Computed values

formula; symmetry; system; method; remark; result
molybdenum disilicide; I4/mmm, no. 139; boron interstitial defect, energetically preferred site, surrounded by 4 Si and 4 Mo, B chemical potential from rhombohedral α-B; RPBE on rescaled r2SCAN geometries; not checked against measurements; E_sol (no ZPE) 2.05 eV
ditantalum nitride; P-31m, no. 162; S bound to the N vacancy, most stable of the inequivalent N sites, S next to 6 Ta, N vacancy formation counted, S source H2S → H2, removed N referenced to pure N; r²SCAN; not checked against measurements; "E_sol (no ZPE) 3.65 eV; ZPE-corrected solution energy 3.60 eV"